With r2SCAN on HSE06 geometries, we obtain for an iron substitutional in diamond cubic Si in #227 (charge +1, spin 3/2, about Cs symmetry, nucleus: Si with 4 Si at 2.35 to 2.38 Å, 3.92 Å from the atom with the most spin) (remark: not fully relaxed; another electronic state than HSE06's; may be spin-contaminated; sensitive to the k-mesh) a Voronoi atomic spin population ρ of 0.015 electrons.